double perovskite Ba2MgWO6 (Fm-3m), neutral Mg interstitial, 30-atom cell
functional: DFT-PBEsol
remark: doubtful
net spin magnetic moment per cell: 0.459 Bohr magnetons
maximum spin magnetic moment on a single atom: 0.176 Bohr magnetons

Li2PtSb (F-43m), neutral Sb vacancy, 32-atom cell
functional: DFT-PBE
density of states within about 0.4 eV of the Fermi energy: 0.316 states/eV per atom

InGaN2 (P3m1, No. 156), (11-20) surface, 10.1 Å thick
functional: DFT-PBEsol
average distance from each atom to its closest neighbor: 1.961 angstrom
film thickness measured between the outermost atomic centers: 8.769 angstrom
shortest interatomic distance: 1.851 angstrom

VN (P6_3/mmc, No. 194)
functional: DFT-PBE
density of states within about 0.4 eV of the Fermi energy: 0.441 states/eV per atom